First-principles data

* Mo/o-Hf0.5Zr0.5O2/Mo stack in short circuit ((001)-oriented Pca2_1 film, (110)-oriented metal), 8 cation planes thick, ordered alloy, bcc Mo strained to fit the film, abrupt single-domain model, polarization counted from cubic fluorite, with 1/2 O removed and 1/2 F added for each outermost cation at its top interface, polarized away from the top interface: r2SCAN+rVV10 (remark: not checked against measurements) shift of the top interface's electron barrier from the stoichiometric interface's -0.07 eV
* shorted MIM capacitor with a wurtzite Al0.67Sc0.33N(0001) dielectric and Pt(111) electrodes, 8 cation planes thick, ordered alloy with zigzag chains of the rarer cation, fcc Pt strained to fit the film, abrupt single-domain model, with 1/3 N removed and 1/3 O added for each outermost cation at its top interface, polarized toward the top interface: LDA on r2SCAN+rVV10 geometries (remark: not checked against measurements) shift of the top interface's electron barrier from the stoichiometric interface's -0.69 eV
* tetragonal-phase (P4mm) BaTiO3(001) with RuO2-terminated SrRuO3(001) top and bottom contacts shorted together, 17 cation planes thick, ending in BaO, cubic perovskite SrRuO3 strained to fit the film, abrupt single-domain model, with Pb in place of all the outermost cations at its top interface, polarized away from the top interface: LDA on r2SCAN+rVV10 geometries (remark: not checked against measurements; a band edge is near the Fermi level in r2SCAN+rVV10, so carriers may spill into the film; sensitive to spin in the reference capacitor) shift of the top interface's electron barrier from the stoichiometric interface's -0.12 eV
* W/o-Hf0.5Zr0.5O2/W stack in short circuit ((001)-oriented Pca2_1 film, (110)-oriented metal), 8 cation monolayers of ordered alloy, misfit taken up by straining the bcc W, abrupt interfaces, no domain walls, 1/2 ML of N added at the top interface (ML = one per outermost cation), upward polarization referred to cubic fluorite: RPBE on r2SCAN+rVV10 geometries (remark: not checked against measurements) shift of the top interface's electron barrier from the stoichiometric interface's -0.04 eV
* Ru/o-Hf0.5Zr0.5O2/Ru stack in short circuit ((111)-oriented Pca2_1 film, (0001)-oriented metal), 6 cation planes thick, ordered alloy, hcp Ru strained to fit the film, abrupt single-domain model, polarization counted from cubic fluorite, with 1/2 O removed and 1/2 N added for each outermost cation at its top interface, polarized toward the top interface: PBEsol on r2SCAN+rVV10 geometries (remark: not checked against measurements) shift of the top interface's electron barrier from the stoichiometric interface's -0.35 eV
* tetragonal PbTiO3(001) thin film (space group P4mm) with platinum (001) top and bottom electrodes shorted together, 17 cation planes thick, ending in TiO2, fcc Pt strained to fit the film, abrupt single-domain model, with Hf in place of all the outermost cations at its top interface, polarized away from the top interface: r2SCAN+rVV10 (remark: not checked against measurements) shift of the top interface's electron barrier from the stoichiometric interface's -0.25 eV
* a shorted capacitor of wurtzite Al0.67Sc0.33N (0001) between Al(111) electrodes, 8 cation planes thick, ordered alloy with zigzag chains of the rarer cation, fcc Al strained to fit the film, abrupt single-domain model, with 1 N added for each outermost cation at its top interface, polarized toward the top interface: LDA on r2SCAN+rVV10 geometries (remark: not checked against measurements; an electrode reconstructed; a band edge is near the Fermi level in r2SCAN+rVV10, so carriers may spill into the film; an electrode reconstructed in the reference capacitor) shift of the top interface's electron barrier from the stoichiometric interface's -0.96 eV
* zero-bias junction of w-Al0.67Sc0.33N(0001) with Ti-terminated TiN(111) on both sides, 8 cation planes thick, ordered alloy with zigzag chains of the rarer cation, rock-salt TiN strained to fit the film, abrupt single-domain model, with 1 N added for each outermost cation at its top interface, polarized away from the top interface: LDA on r2SCAN+rVV10 geometries (remark: not checked against measurements; the electrode is strained by up to 5.6%; an electrode reconstructed) shift of the top interface's electron barrier from the stoichiometric interface's 1.23 eV
* orthorhombic (Pca2_1) Hf0.5Zr0.5O2(001) ferroelectric capacitor with Ti-terminated TiN(111) electrodes at zero bias, monodomain ordered-alloy film 8 cation layers thick, rock-salt TiN strained into registry with it, atomically sharp interfaces, cubic fluorite taken as zero polarization, O added to the top interface at 1/6 per outermost cation, P_down state (away from the top electrode): RPBE on r2SCAN+rVV10 geometries (remark: not checked against measurements; the film became distorted at an interface; the reference film became distorted at an interface) shift of the top interface's electron barrier from the stoichiometric interface's -0.05 eV
* tetragonal-phase (P4mm) PbTiO3(001) with SrO-terminated SrRuO3(001) top and bottom contacts shorted together, 17 cation planes thick, ending in TiO2, cubic perovskite SrRuO3 strained to fit the film, abrupt single-domain model, with Zr in place of all the outermost cations at its top interface, polarized toward the top interface: LDA on r2SCAN+rVV10 geometries (remark: not checked against measurements; sensitive to spin; a band edge is near the Fermi level in r2SCAN+rVV10, so carriers may spill into the film; sensitive to spin in the reference capacitor; carriers spilled into the film in r2SCAN+rVV10, so barriers and fields reflect a pinned band edge, not the interface in the reference capacitor) shift of the top interface's electron barrier from the stoichiometric interface's 0.11 eV